Simulation summary

Within DFT (r2SCAN), Be2Hg8Se6TeS3 [C2] is found to have an E_mix (ref. BeHg4Se3Te2 and BeHg4Se3S2, both Imm2) of 5.882 meV atom⁻¹.